Calculations on W_6 cluster on monolayer WS₂ (most stable structure located, not reacted with the substrate) with rev-vdW-DF2 (remark: the same calculation in r2SCAN+rVV10 missed its lab check; the intact adatom is only metastable; rests on an intact structure that is metastable against reacting with the surface) yield a reaction energy for cluster(N) → cluster(N−1) + isolated adatom, all adsorbed of 5.72 eV.